Relaxed structures from a DFT study of atomic N adsorbed on fluorinated rutile GeO2(110), with 5.6 terminal F and 5.6 bridging F per nm²

They can include metastable forms and reference structures, such as a clean host or a free molecule. Learned potentials proposed many of the starting structures, and made any amorphous part.

A slab (F24Ge48NO84, net moment 3 μB), relaxed in r2SCAN+rVV10 with the first 78 atoms held:
157
Lattice="10.6193 0 0 3.3333 10.0826 0 0 0 30" pbc="T T F"
F 0.001 0 5
F 2.326 1.68 5
F 4.652 3.361 5
F 6.977 5.042 5
F 9.302 6.722 5
F 11.627 8.402 5
F 6.473 0.841 5.663
F 8.798 2.521 5.663
F 11.123 4.201 5.662
F 2.83 5.882 5.662
F 5.155 7.562 5.662
F 7.481 9.243 5.663
Ge 0 0.001 6.717
Ge 2.326 1.681 6.717
Ge 4.651 3.361 6.717
Ge 6.977 5.042 6.717
Ge 9.302 6.722 6.717
Ge 11.627 8.403 6.717
O 8.725 0.173 6.83
O 4.22 1.508 6.831
O 11.05 1.853 6.83
O 6.546 3.189 6.831
O 2.756 3.534 6.83
O 8.871 4.869 6.831
O 5.082 5.214 6.83
O 11.197 6.55 6.83
O 7.407 6.895 6.83
O 2.903 8.23 6.83
O 9.733 8.575 6.83
O 5.228 9.91 6.83
Ge 5.31 0.001 6.934
Ge 7.635 1.681 6.933
Ge 9.961 3.361 6.933
Ge 1.667 5.042 6.933
Ge 3.992 6.722 6.933
Ge 6.318 8.403 6.933
O 6.473 0.841 8.081
O 8.798 2.521 8.082
O 11.123 4.201 8.081
O 2.829 5.882 8.081
O 5.155 7.562 8.081
O 7.48 9.243 8.081
O 0.001 0 8.687
O 2.326 1.681 8.687
O 4.651 3.361 8.687
O 6.977 5.042 8.687
O 9.302 6.722 8.687
O 11.628 8.402 8.687
Ge 1.163 0.841 9.883
Ge 3.489 2.521 9.883
Ge 5.814 4.201 9.883
Ge 8.139 5.882 9.883
Ge 10.465 7.562 9.883
Ge 12.79 9.243 9.883
O 8.341 0.704 9.957
Ge 6.473 0.841 10.008
O 4.604 0.977 9.957
O 10.666 2.385 9.957
Ge 8.798 2.521 10.009
O 6.93 2.657 9.957
O 2.373 4.065 9.957
Ge 11.123 4.201 10.009
O 9.255 4.338 9.958
O 4.698 5.745 9.957
Ge 2.83 5.882 10.008
O 11.581 6.018 9.957
O 7.023 7.426 9.957
Ge 5.155 7.562 10.008
O 3.287 7.699 9.958
O 9.349 9.106 9.957
Ge 7.481 9.243 10.008
O 5.612 9.379 9.957
O 0 0.001 11.112
O 2.326 1.681 11.112
O 4.651 3.361 11.112
O 6.976 5.042 11.112
O 9.302 6.722 11.112
O 11.627 8.403 11.112
O 6.473 0.841 11.884
O 8.798 2.521 11.885
O 11.123 4.201 11.885
O 2.829 5.882 11.885
O 5.155 7.562 11.885
O 7.481 9.243 11.884
Ge 0 0.001 12.988
O 8.751 0.137 13.039
O 4.194 1.545 13.04
Ge 2.326 1.681 12.988
O 11.077 1.817 13.039
O 6.519 3.225 13.039
Ge 4.651 3.361 12.988
O 2.783 3.497 13.039
O 8.845 4.905 13.039
Ge 6.976 5.042 12.988
O 5.108 5.178 13.039
O 11.17 6.586 13.039
Ge 9.302 6.722 12.988
O 7.434 6.858 13.039
O 2.876 8.266 13.039
Ge 11.627 8.403 12.988
O 9.759 8.539 13.039
O 5.202 9.947 13.039
Ge 5.31 0 13.112
Ge 7.635 1.681 13.113
Ge 9.961 3.361 13.113
Ge 1.667 5.042 13.112
Ge 3.992 6.722 13.112
Ge 6.318 8.402 13.112
O 6.473 0.84 14.308
O 8.798 2.521 14.308
O 11.124 4.201 14.308
O 2.83 5.882 14.308
O 5.155 7.562 14.308
O 7.481 9.242 14.308
O 0 0.001 14.914
O 2.325 1.682 14.914
O 4.651 3.363 14.914
O 6.975 5.042 14.914
O 9.301 6.723 14.913
O 11.627 8.403 14.914
Ge 1.163 0.841 16.061
Ge 3.488 2.521 16.061
Ge 5.814 4.202 16.063
Ge 8.139 5.882 16.06
Ge 10.464 7.563 16.061
Ge 12.79 9.243 16.061
O 8.367 0.668 16.166
O 4.578 1.013 16.163
O 10.692 2.349 16.166
O 6.903 2.694 16.165
O 2.398 4.03 16.166
O 9.229 4.374 16.164
O 4.724 5.709 16.169
O 11.554 6.055 16.164
O 7.049 7.39 16.166
O 3.26 7.735 16.164
O 9.375 9.07 16.166
O 5.586 9.416 16.164
Ge 6.472 0.841 16.277
Ge 8.798 2.522 16.277
Ge 11.123 4.202 16.277
Ge 2.829 5.882 16.277
Ge 5.155 7.563 16.277
Ge 7.48 9.243 16.277
F 0 0 17.332
F 2.325 1.681 17.332
F 4.649 3.357 17.331
F 6.981 5.042 17.331
F 9.302 6.722 17.331
F 11.627 8.403 17.332
F 6.471 0.842 17.994
F 8.797 2.522 17.994
F 11.123 4.203 17.994
F 2.824 5.886 17.994
F 5.153 7.568 17.994
F 7.48 9.244 17.994
N 5.19 5.062 19.807
